pristine (0001) facet of α-phase Al2O3, surface Al atom (bonded to 3 O, and to C of the adsorbate; 0.6 Å above the adsorbate-free surface's top heavy atom) beside reacted ZnMe2 (split into CH3Zn (on O) and CH3 (on Al)), coverage 0.73 × 10¹⁴ cm⁻² by HSE06 ΔSCF on r²SCAN+rVV10 geometries (remark: its lab check passed, but had no case like this; its calibration, in a metal, may not carry over; other products may be lower) -> aluminum 2p3/2 ionisation energy referred to the adsorbate-free surface's vacuum level after calibration against a single measured line 77.23 eV